Calculated properties

* hexagonal RbCdP [P-6m2], on the lattice of CsCdP: DFT-r2SCAN average nearest-neighbor distance 2.992 Å, mean distance between the rubidium site and the 12 closest atoms 3.861 Å
* trigonal ZrSn2S3Se3 [P3m1], +1.5% uniaxial strain along [11-20], other dimensions held: r2SCAN+D3(BJ) average nearest-neighbor distance 2.615 Å, minimum distance from Sn to its nearest neighbors 2.589 Å, distance from tin to the furthest atom in its first coordination sphere 2.698 Å
* In3GaS4 [R3m], on the lattice of In3GaSe4: r2SCAN+D3(BJ) average nearest-neighbor distance 2.523 Å, mean distance between the sulfur site and the 3 closest atoms 2.523 Å
* tetragonal Mo2RuRh3Si2 [I4mm], -2.4% uniaxial strain along [110], other dimensions held: DFT-r2SCAN average nearest-neighbor distance 2.507 Å, minimum distance from Ru to its nearest neighbors 2.430 Å, distance from ruthenium to the furthest atom in its first coordination sphere 2.430 Å
* K2NiF4-type Ca2SiO4 [I4/mmm], +3% biaxial strain in the (100) plane, other dimensions held: DFT-HSE06 average nearest-neighbor distance 1.992 Å, minimum distance from O to its nearest neighbors 1.784 Å, distance from oxygen to the furthest atom in its first coordination sphere 1.838 Å
* Ga9NAs8 [P31m], +2.4% biaxial strain in the (10-10) plane, other dimensions held: DFT-r2SCAN average nearest-neighbor distance 2.334 Å, minimum distance from N to its nearest neighbors 2.074 Å, distance from nitrogen to the furthest atom in its first coordination sphere 2.097 Å
* MnAu5 [P-62m], +2.25% shear strain between [0001] and [1-100]: DFT-r2SCAN average nearest-neighbor distance 2.853 Å, minimum distance from Mn to its nearest neighbors 2.862 Å, distance from manganese to the furthest atom in its first coordination sphere 2.928 Å
* titanium dioxide(B) [C2/m], +1.5% uniaxial strain along [001], other dimensions held: DFT-r2SCAN average nearest-neighbor distance 1.855 Å, minimum distance from O to its nearest neighbors 1.770 Å, distance from oxygen to the furthest atom in its first coordination sphere 2.168 Å
* tetragonal Al2BP2As [I-4m2], -2.4% biaxial strain in the (001) plane, other dimensions held: DFT-r2SCAN average nearest-neighbor distance 2.200 Å, minimum distance from Al to its nearest neighbors 2.307 Å, distance from aluminum to the furthest atom in its first coordination sphere 2.350 Å
* tetragonal TiCd2Sn [P4/mmm], on the lattice of TiAu2Sn: DFT-r2SCAN average nearest-neighbor distance 2.933 Å, mean distance between the cadmium site and the 12 closest atoms 2.955 Å
* beta-gallium(II) sulfide, +1.12% shear strain between [1-100] and [11-20]: HSE06+D3 average nearest-neighbor distance 2.323 Å, minimum distance from S to its nearest neighbors 2.323 Å, distance from sulfur to the furthest atom in its first coordination sphere 2.331 Å
* rhombohedral Pt3Cu5 [R-3m]: DFT-r2SCAN average nearest-neighbor distance 2.622 Å, unit-cell parameter a 5.362 Å, lattice constant c 12.70 Å, mean distance between the copper site and the 12 closest atoms 2.651 Å
* rhombohedral MgCdSeTe [R3m], on the lattice of MgZnSeTe: DFT-r2SCAN average nearest-neighbor distance 2.589 Å, mean distance between the cadmium site and the 4 closest atoms 2.677 Å
* tetragonal zirconium trialuminide [P4/mmm], on the lattice of Mg3Zr: DFT-r2SCAN average nearest-neighbor distance 3.118 Å, mean distance between the aluminum site and the 12 closest atoms 3.155 Å
* defect stannite zinc gallium selenide, on the lattice of ZnAl2Se4: DFT-PBEsol average nearest-neighbor distance 2.431 Å, mean distance between the gallium site and the 4 closest atoms 2.428 Å
* trigonal GaPbIO6 [P312], +1% biaxial strain in the (0001) plane, other dimensions held: DFT-r2SCAN average nearest-neighbor distance 1.984 Å, minimum distance from Ga to its nearest neighbors 1.999 Å, distance from gallium to the furthest atom in its first coordination sphere 1.999 Å